Simulation summary

crystal  symmetry  case  method  remark  result  experimental value
Ir<sub>2</sub>ZnSi<sub>2</sub>  P-3m1  +1% isotropic strain within the (0001) plane  PBE  doubtful  lattice parameter c 5.310 Å; (0001) out-of-plane strain -2.665 %  -
W<sub>2</sub>MoO<sub>9</sub>  Cmmm  under biaxial strain of +2.25% in the (001) plane, other dimensions fixed  PBE  -  average in-plane stress (σ<sub>xx</sub> + σ<sub>yy</sub>)/2 (tensile > 0) 9.040 GPa  -
Mn<sub>2</sub>PtPd<sub>5</sub>  P4/mmm  +1.6% isotropic strain within the (110) plane  PET-OMat-S (machine-learned potential)  -  energy difference ΔE with respect to the unstrained lattice 5.863 meV/atom; average in-plane stress (σ<sub>xx</sub> + σ<sub>yy</sub>)/2 (tensile > 0) 3.870 GPa  -
ZrSiO4  P-4m2  -  PBE  doubtful: it includes the strain energy of another functional's geometry  formation enthalpy -2.5 eV/atom  ZrSiO4 (zircon, I41/amd): formation enthalpy -2023.8 kJ/mol, or -3.4959 eV/atom (298 K)